{"compound": "wurtzite AlN", "space_group": "P6₃mc, no. 186", "system": "sulfur–magnesium complex (S_N–Mg_Al), charge +1, spin 1/2, about Cs symmetry, nucleus: Al with 4 N at 1.87 to 1.90 Å, 4.63 Å from the atom with the most spin, mean of 2 alike", "method": "DD-PBE0 on HSE06 geometries", "quadrupole coupling eQVzz/h of ²⁷Al [MHz]": -2.49, "net spin on the atom (in its Voronoi cell) [electrons]": 0.003}